Calculated properties

We ran a mean-field microkinetic model on optB88-vdW//rev-vdW-DF2 (worse than guessing on published processes) on MoOCl₄→SiCl₄→H₂ thermal ALD of MoSi₂ on Mo/Si-terminated tetragonal MoSi₂ (110) (doses: 10 Pa for 2 s then 100 Pa for 10 s then 100 Pa for 10 s, with 5 s purges) (remark: this model missed its lab check; no growth of MoSi2, with solid SiO2 favoured; that may be false, as this functional puts deposition too far uphill) and found that its net growth per cycle (GPC) of Mo at 100 °C is 0.00 atoms/nm², its net growth per cycle (GPC) of Si at 100 °C is 0.00 atoms/nm², its net growth per cycle (GPC) of Mo at 200 °C is 0.00 atoms/nm², its net growth per cycle (GPC) of Si at 200 °C is 0.00 atoms/nm², its net growth per cycle (GPC) of Mo at 300 °C is 0.00 atoms/nm² and its net growth per cycle (GPC) of Si at 300 °C is 0.00 atoms/nm².
When the thermal ALD cycle MoF₆ → purge → SiH₂I₂ → purge for Mo₅Si₃ on the Si-terminated (110) surface of Mo₅Si₃ (doses: 10 Pa for 2 s then 100 Pa for 10 s, with 5 s purges) is calculated with a mean-field microkinetic model on optB88-vdW//rev-vdW-DF2 (worse than guessing on published processes) (remark: this model missed its lab check; some by-products' volatility is assumed; saturation is unsure, as dense layers rebuild the surface; self-limited growth, off the film's composition; the amount may depend on the film's assumed reach), the net growth per cycle (GPC) of Mo at 300 °C is 4.8 atoms/nm², the net growth per cycle (GPC) of Si at 300 °C is 9.5 atoms/nm², the net growth per cycle (GPC) of Mo at 400 °C is 6.6 atoms/nm² and the net growth per cycle (GPC) of Si at 400 °C is 13 atoms/nm².
We ran a mean-field microkinetic model on optB88-vdW//rev-vdW-DF2 (worse than guessing on published processes) on thermal ALD of molybdenum on Mo(111) with Mo(C₆H₆)₂ as the precursor, followed by O₃ and then H₂ (doses: 10 Pa for 2 s then 100 Pa for 10 s then 100 Pa for 10 s, with 5 s purges) (remark: this model missed its lab check; the model has no sink for the precursor's carbon, so any that stays limits growth; saturation is unsure, as dense layers rebuild the surface; self-limited growth) and found that its net growth per cycle (GPC) of Mo at 400 °C is 1.5 atoms/nm².